{"compound": "Rb2Ce2VSe6", "space_group": "C2/m", "method": "r2SCAN+rVV10", "magnetic moment [μB per atom]": 0.27}
{"compound": "Y2NiRhAl", "space_group": "Imm2", "method": "r²SCAN", "resistivity times mean free path along worst axis [×10⁻¹⁶ Ω m²]": 23.8}